Simulation summary

PBE0-D3(BJ)//ωB97X-D3(BJ) (ωB97X-V for some structures) run on the gas-phase reaction Ru(C6H6) + Si(OH)(NH2)3 → RuH(OSi(NH2)3)(C6H6), second reactant: a molecular model of a silanol on nitride; surface modeled: silicon nitride (remark: not checked against measurements; another of the model's groups binds in the highest saddle, which may lie too low) finished: activation enthalpy at 298 K (from separated reactants, triplet path) = -3.0 kJ/mol